DFT results

wurtzite GaN [P63mc], Mn on Ga's site next to a vacancy of Ga, charge -3, spin 2, about Cs symmetry, nucleus: Ga with 4 N at 1.93 to 1.96 Å, 3.27 Å from the atom with the most spin, mean of 2 alike; hybrid DFT (HSE06) (remark: may be spin-contaminated; the isotropic part lacks core polarization); ⁶⁹Ga principal hyperfine coupling constant (smallest in magnitude) 8.77 MHz; intermediate-magnitude principal value of the ⁶⁹Ga hyperfine tensor 9.39 MHz; largest-magnitude principal value of the ⁶⁹Ga hyperfine tensor 11.1 MHz
amorphous In-Zn oxide (In:Zn = 1:2), O atom (bonded to 4 In at 2.09 to 2.31 Å), defect-free, quenched sample 6; LAK on r²SCAN geometries (remark: such values missed their lab check; a learned potential made the glass); C_Q(¹⁷O) 1.92 MHz